First-principles data

HSE06+BSE run on Na2ZrSeO6 (space group #148), biaxial ε∥ = +2%, (0001) plane finished: binding energy of the lowest zero-momentum exciton = 0.511 eV, refractive index n at 589 nm with electron-hole interaction = 2.055
HSE06+BSE run on C4H9N7 (space group P21/m), at 8 GPa finished: binding energy of the lowest zero-momentum exciton = 1.616 eV, refractive index n at 589 nm with electron-hole interaction = 1.895
HSE06+BSE run on C6H8B2O4 (space group #2) finished: binding energy of the lowest zero-momentum exciton = 1.619 eV, spectral position of the lowest-energy bright exciton = 2.831 eV, refractive index n at 589 nm with electron-hole interaction = 1.872
G0W0+BSE run on Mg3In2O6 (space group #160) finished: binding energy of the lowest zero-momentum exciton = 0.420 eV, refractive index n at 589 nm with electron-hole interaction = 1.868
G0W0+BSE run on elemental chlorine (space group #14) finished: binding energy of the lowest zero-momentum exciton = 1.744 eV, refractive index n at 589 nm with electron-hole interaction = 1.967
HSE06+BSE run on Ba2ZnMoO6 (space group #225) finished: binding energy of the lowest zero-momentum exciton = 1.062 eV, spectral position of the lowest-energy bright exciton = 3.214 eV, refractive index n at 589 nm with electron-hole interaction = 2.291
HSE06+BSE run on Cs3ScF6 (space group Fm-3m) finished: binding energy of the lowest zero-momentum exciton = 2.779 eV, spectral position of the lowest-energy bright exciton = 5.851 eV, refractive index n at 589 nm with electron-hole interaction = 1.603
G0W0+BSE run on C8H10N2 (space group #14), at 6 gigapascals finished: binding energy of the lowest zero-momentum exciton = 1.582 eV, spectral position of the lowest-energy bright exciton = 6.862 eV, refractive index n at 589 nm with electron-hole interaction = 1.752
G0W0+BSE run on aluminum orthoniobate (space group #63) finished: binding energy of the lowest zero-momentum exciton = 0.830 eV, refractive index n at 589 nm with electron-hole interaction = 1.981
HSE06+BSE run on β-tridymite silicon(IV) oxide (space group #194), +2.25% [11-20]/[0001] shear strain finished: binding energy of the lowest zero-momentum exciton = 1.377 eV, refractive index n at 589 nm with electron-hole interaction = 1.496; vs measured: unstrained SiO2 (tridymite, P63/mmc): refractive index 1.47 (high-temperature form); unstrained SiO2 (α-quartz, P3121): exciton binding energy 0.6 eV (single crystal, approximate, absorption edge minus first exciton peak)
HSE06+BSE run on ilmenite-type zinc metatitanate, uniaxial strain ε = -0.5% along [0001] finished: binding energy of the lowest zero-momentum exciton = 0.419 eV, spectral position of the lowest-energy bright exciton = 4.467 eV, refractive index n at 589 nm with electron-hole interaction = 2.397
HSE06+BSE run on C14H14N4O6 (space group P-1) finished: binding energy of the lowest zero-momentum exciton = 1.470 eV
HSE06+BSE run on SeO2 (space group C2/c) finished: binding energy of the lowest zero-momentum exciton = 1.456 eV, spectral position of the lowest-energy bright exciton = 4.095 eV, refractive index n at 589 nm with electron-hole interaction = 2.221; vs measured: SeO2 (P42/mbc): refractive index 1.76 (at 589 nm)
HSE06+BSE run on LiNbO3-type MgTiO3 (space group R3c), +2.25% uniaxial strain along [1-100] finished: binding energy of the lowest zero-momentum exciton = 0.893 eV, spectral position of the lowest-energy bright exciton = 4.476 eV, refractive index n at 589 nm with electron-hole interaction = 2.291; vs measured: unstrained MgTiO3 (geikielite (hexagonal), R-3): refractive index 2.19 (mean index)
HSE06+BSE run on Mg2ZrPbO6 (space group #146), biaxial ε∥ = +2%, (0001) plane finished: binding energy of the lowest zero-momentum exciton = 0.601 eV, spectral position of the lowest-energy bright exciton = 3.238 eV, refractive index n at 589 nm with electron-hole interaction = 2.245
HSE06+BSE run on AlB2N3 (space group P63mc) finished: binding energy of the lowest zero-momentum exciton = 0.501 eV, spectral position of the lowest-energy bright exciton = 6.064 eV, strong-absorption onset (α = 10 μm⁻¹) = 5.892 eV, R at 589 nm = 13.70 %, real refractive index (589 nm) = 2.175
G0W0+BSE run on perovskite rubidium calcium hydride, biaxial ε∥ = +1.6%, (001) plane finished: binding energy of the lowest zero-momentum exciton = 0.687 eV, spectral position of the lowest-energy bright exciton = 5.198 eV, refractive index n at 589 nm with electron-hole interaction = 1.815
HSE06+BSE run on sodium aluminum hexafluoride (space group #139), at 5 gigapascals finished: binding energy of the lowest zero-momentum exciton = 1.895 eV, spectral position of the lowest-energy bright exciton = 6.313 eV, refractive index n at 589 nm with electron-hole interaction = 1.377; vs measured: Na3AlF6 (cryolite, P21/c) at ambient pressure: refractive index 1.3389 (at 589 nm, anisotropic crystal)
HSE06+BSE run on BaMnCO3F2 (space group #176), AFM stacking of FM (0001) layers finished: binding energy of the lowest zero-momentum exciton = 1.225 eV, refractive index n at 589 nm with electron-hole interaction = 1.662
G0W0+BSE run on Freon 12 (space group #43) finished: binding energy of the lowest zero-momentum exciton = 3.421 eV, spectral position of the lowest-energy bright exciton = 9.124 eV, refractive index n at 589 nm with electron-hole interaction = 1.523
HSE06+BSE run on CH3Cl (space group #14) finished: binding energy of the lowest zero-momentum exciton = 2.462 eV, spectral position of the lowest-energy bright exciton = 5.972 eV, refractive index n at 589 nm with electron-hole interaction = 1.666
HSE06+BSE run on Rb2TiBrCl5 (space group I4mm), +2.25% uniaxial strain along [110] finished: binding energy of the lowest zero-momentum exciton = 1.831 eV, spectral position of the lowest-energy bright exciton = 1.656 eV
HSE06+BSE run on Mg2TeO5 (space group #63) finished: binding energy of the lowest zero-momentum exciton = 1.018 eV, R at 589 nm = 8.675 %, real refractive index (589 nm) = 1.835
HSE06+BSE run on dimagnesium silicate (space group #164), uniaxial strain ε = -0.75% along [1-100] finished: binding energy of the lowest zero-momentum exciton = 0.769 eV, R at 589 nm = 7.149 %, real refractive index (589 nm) = 1.730; vs measured: unstrained Mg2SiO4 (forsterite): refractive index 1.67 (at 589 nm, single value for birefringent crystal)
HSE06+BSE run on Na5HF4 (space group #12) finished: binding energy of the lowest zero-momentum exciton = 1.920 eV, spectral position of the lowest-energy bright exciton = 4.741 eV, refractive index n at 589 nm with electron-hole interaction = 1.524
HSE06+BSE run on C6H14N2 (space group #14) finished: binding energy of the lowest zero-momentum exciton = 1.276 eV, spectral position of the lowest-energy bright exciton = 4.543 eV, refractive index n at 589 nm with electron-hole interaction = 1.738
HSE06+BSE run on C8H14O4 (space group #1), biaxial ε∥ = -1%, (010) plane finished: binding energy of the lowest zero-momentum exciton = 4.048 eV, spectral position of the lowest-energy bright exciton = 5.943 eV, refractive index n at 589 nm with electron-hole interaction = 1.653
HSE06+BSE run on Rb2TlBr3 (space group Immm) finished: binding energy of the lowest zero-momentum exciton = 1.014 eV, spectral position of the lowest-energy bright exciton = 3.595 eV, refractive index n at 589 nm with electron-hole interaction = 2.096
HSE06+BSE run on double perovskite strontium yttrium tantalate, at 8 gigapascals finished: binding energy of the lowest zero-momentum exciton = 0.735 eV, spectral position of the lowest-energy bright exciton = 5.075 eV, refractive index n at 589 nm with electron-hole interaction = 2.114
HSE06+BSE run on lead(II) oxalate (space group #15), +1.6% (010) biaxial strain, out-of-plane dimension fixed finished: binding energy of the lowest zero-momentum exciton = 1.659 eV, refractive index n at 589 nm with electron-hole interaction = 2.058
HSE06+BSE run on monoclinic ZrO2 (space group P21/c), +4.5% shear strain between [100] and [010] finished: binding energy of the lowest zero-momentum exciton = 0.481 eV, spectral position of the lowest-energy bright exciton = 4.861 eV, refractive index n at 589 nm with electron-hole interaction = 2.294; vs measured: unstrained ZrO2 (monoclinic, P21/c): refractive index 2.13 (at 589 nm)
HSE06+BSE run on yttrium orthotantalate (space group #36), uniaxial strain ε = +1.5% along [001] finished: binding energy of the lowest zero-momentum exciton = 0.490 eV, spectral position of the lowest-energy bright exciton = 4.808 eV, refractive index n at 589 nm with electron-hole interaction = 2.205